Computed values

With r²SCAN, we obtain for Ga2N4ZnZr in R3m an average electron effective mass of 0.92 m0.